O vacancy with added F near the amorphous Al2O3/amorphous InGaZnO4 interface (distance from interface 2 into the amorphous Al2O3: 0.4 Å) was studied in HISS (remark: one site in one model; includes a wider rearrangement of the stack; an unsure charge correction; a lower structure may be missing; not checked against measurements), where its binding energy (positive if bound) relative to a free F atom (Fermi level at the VBM of amorphous InGaZnO4) equals 1.86 eV, its binding energy (positive if bound) relative to a free F atom (Fermi level at mid-gap of amorphous InGaZnO4) equals 3.63 eV and its binding energy (positive if bound) relative to a free F atom (Fermi level at the CBM of amorphous InGaZnO4) equals 5.41 eV.

Within DFT (r2SCAN), an O vacancy with added F near the interface of amorphous SiO2 on amorphous InGaZnO4 (model 2) (1.7 Å into the amorphous SiO2 from interface 1) (remark: one site in one model; includes a wider rearrangement of the stack; a nearby site is lower; a lower state of another sort isn't counted; not checked against measurements) is found to have a binding energy (positive if bound) relative to a free F atom (Fermi level at the VBM of amorphous InGaZnO4) of 4.97 eV and a binding energy (positive if bound) relative to a free F atom (Fermi level at mid-gap of amorphous InGaZnO4) of 5.73 eV.